crystal & space group & theory & volume [Å³ per atom] \\
\hline
Rh3SnGe2 & P6/mmm & DFT-LDA & 16.6 \\
Fe2Pd6Cu & P-31m & r²SCAN & 14.2 \\